Computed values

formula; symmetry; system; functional; remark; result
Ni4PdCo2Mn; No. 47; -; DFT (PBEsol); -; V/N 11.2 Å3/atom
Co2AuCu2In; P3m1; -; DFT (PBEsol); -; "crystal density 11.53 g/cc; mean nearest-neighbour distance 2.547 Å; unit cell dimension a 4.206 Å; lattice constant c 5.235 Å; average distance from the Au site to its 14 nearest neighbors 2.766 Å"
ZnMg3SeS2Te; No. 42; -; DFT (r2SCAN); -; V/N 25.0 Å3/atom
SrPb2SnTe3S; Pm; +1% uniaxial strain along [100]; DFT (PBEsol); doubtful; harmonic mean of the directional hole effective masses 0.125 m_e